Simulation summary

diiron silicide [P4/mmm] | PBEsol | DOS near EF (about ±0.2 eV) 0.688 states/eV per atom | DOS spin polarization near EF 47.25 % | largest single-site spin moment (m_max) 2.649 Bohr magnetons
Co4ZnGa3 [P4/mmm] | PET-OMat-S (machine-learned potential) | mean atomic volume 11.9 A^3/atom